Crystal	System	Theory	Shortest bond from adsorbate S to surface Rh [Å]	Shortest bond from adsorbate F to surface Rh [Å]	Maximum change in S–F bond length upon adsorption [Å]
SF4 on unpassivated, bare Rh(111)	non-dissociative adsorption, θ = 1.01 nm⁻²	r2SCAN+rVV10	2.32	2.23	0.127